## Ge3O8Zr (Pm, No. 6)
PBE results
E_f: -1.98 eV atom⁻¹